Calculated properties

1. CaSb4 [P21/c]: hybrid DFT (HSE06) electron effective mass 0.41 m0
2. CdTiSi2O7 [C2]: DFT-PBEsol threshold energy for strong absorption (10 per micrometer) 3.321 eV, optical reflectivity at a wavelength of 589 nm 13.30 %, index of refraction at 589 nm 2.148, optical extinction coefficient at a wavelength of 589 nm 0.000, index of refraction at 193 nm 2.002, optical extinction coefficient at a wavelength of 193 nm 0.698
3. GeH4 [I-43m]: mBJ threshold energy for strong absorption (10 per micrometer) 9.233 eV, optical reflectivity at a wavelength of 589 nm 2.506 %, index of refraction at 589 nm 1.376, optical extinction coefficient at a wavelength of 589 nm 0.000, index of refraction at 193 nm 1.520, optical extinction coefficient at a wavelength of 193 nm 0.000
4. MgCdZnSe3 [P63mc], at 6 GPa: DFT (r2SCAN) orientationally averaged effective hole mass (harmonic average) 0.512 m0
5. Ir2Pd2CoNi3Si4 [Pmm2]: DFT (r2SCAN) cell volume per atom 12.3 Å³ per atom
6. Co2PdPtFe8 [C2/m]: HSE12s computed bandgap 0.00 eV
7. SrCuO2 [Cmcm], -1.2% uniaxial strain along [001]: PBEsol+DMFT maximum dynamically screened moment of a d shell in the paramagnetic state 0.795 Bohr magnetons, largest instantaneous d-electron local moment 0.922 Bohr magnetons
8. MnAuAg [I4mm]: DFT (LDA) (remark: doubtful: it includes the strain energy of another functional's geometry) E_form 0.16 eV atom⁻¹
9. ZrTe5 [Cmcm], (001) in-plane biaxial strain of -3%: rev-vdW-DF2 computed bandgap 0.00 eV; vs measured: unstrained ZrTe5 (Cmcm): optical gap 0.07 eV (single crystal, sample B, sample-dependent absorption onset, optical conductivity)
10. Sr4ZnCdGe4O2S12 [P-4]: hybrid DFT (HSE06) cell volume per atom 23.8 Å³ per atom
11. CrZn [P4/nmm], ↑↓↑↓ spin order: DFT (r2SCAN) cell volume per atom 12.7 Å³ per atom
12. W17O47 [P2/m]: DFT (r2SCAN) (remark: doubtful: it includes the strain energy of another functional's geometry) E_form -2.31 eV atom⁻¹
13. TiTaRe3 [Fmm2], (001) in-plane biaxial strain of -3.6%: DFT (r2SCAN) cell volume per atom 14.8 Å³ per atom
14. Sc2Co2Al [Immm]: hybrid DFT (HSE06) electronic density of states near the Fermi level (within about 0.2 eV) 0.385 states/eV per atom
15. AgOF [C2/m]: DFT (LDA) (remark: doubtful: it includes the strain energy of another functional's geometry) E_form -0.70 eV atom⁻¹
16. Mg5RhZn [P4/mmm]: r2SCAN+SOC E_form -0.17 eV atom⁻¹